Computed values

formula, symmetry, system, method, volume per atom [Å3/atom]
SnSi₂, "P3m1, no. 156", (0001) plane strained biaxially by +2.4%, GFN1-xTB (tight binding), 26.1